Sn3Ge2SiC2 in Pm
functional: HSE06
calculated E_gap: 0.0 eV

GaSe₂ in P-1
functional: HSE06+D3
calculated E_gap: 1.4 eV